Simulation summary

We ran hybrid DFT (HSE06) on Be on In's site next to S on P's site in zinc-blende InP [F-43m] (remark: shallow levels aren't counted) and found that its lowest-energy charge state throughout the bandgap is 0 e. When a zinc substitutional on gallium adjacent to an indium vacancy in CuAu-type InGaAs₂ (long-range-ordered alloy) is calculated with hybrid DFT (HSE06) (remark: Zn_Ga–v_In(0) can rearrange into a lower defect; the host may rearrange around Zn_Ga–v_In(0); shallow levels aren't counted), the lowest-energy charge state throughout the bandgap is 0 e.